non-crystalline InGaZnO₄, Ga atom (with a share of the trapped electrons; neighbours O at 1.84, 1.90 and 1.99 Å; nearest metal Zn at 2.51 Å; 1.69 Å from the defect) at an O vacancy (charge 0; the missing O was bonded to 1 In, 1 Ga and 2 Zn; nearest metals Ga at 1.7 Å, Zn at 1.8 Å, Zn at 2.3 Å, In at 2.4 Å and Zn at 3.2 Å) by LAK ΔSCF on r²SCAN geometries (remark: not checked against measurements; a learned potential made the glass) => ΔBE(Ga 2p) relative to the Ga mean in the defect-free film -0.96 eV